Calculated properties

compound & space group & system & theory & result \\
\hline
(110)-oriented post-perovskite CoF₃Na surface & - & 8.5 Å film & hybrid DFT (HSE06) & electron affinity 2.37 eV \\
Sn₃Sr₂Zn₅ & P4mm, tetragonal & neutral Sr vacancy (next to 4 Sn and 12 Zn), 30-atom cell & DFT-LDA & N(E) within ~0.4 eV of EF 0.323 states/eV per atom \\